DFT results

| compound | system | method | remark | NN distance around Na [angstrom] |
|---|---|---|---|---|
| Na_i in a-SiOCN:H (11% H) | charge +1, mean over cells' lowest sites | r2SCAN | this method missed its lab check; the glass is a bond-switching model | 2.42 |
| an extra Na atom in hydrogenated amorphous silicon nitride (SiN:H) with 20% H | charge +1, mean over cells' lowest sites | r2SCAN | this method missed its lab check; the glass is a bond-switching model; the guest binds to a flaw of the glass in some cells | 2.38 |
| interstitial Na in a-SiCN:H with 39 at.% H | charge 0, mean over cells' lowest sites | r2SCAN | this method missed its lab check; the glass is a bond-switching model; charge or spin leaves the guest in some cells | 2.42 |
| Na atom dissolved interstitially in amorphous TiSi2O6 | charge +1, mean over cells' lowest sites | r2SCAN | this method missed its lab check; a learned potential made the glass | 2.41 |
| an extra Na atom in borosilicate glass with four B to 15 Si | charge +1, mean over cells' lowest sites | r2SCAN | this method missed its lab check; the glass is a bond-switching model | 2.46 |
| sp²-bonded a-BN with one extra Na atom | charge +1, mean over cells' lowest sites | r2SCAN | this method missed its lab check; the glass is a bond-switching model | 2.38 |
| an extra Na atom in amorphous Al2O3 | charge +1, mean over cells' lowest sites | r2SCAN | this method missed its lab check; a learned potential made the glass | 2.25 |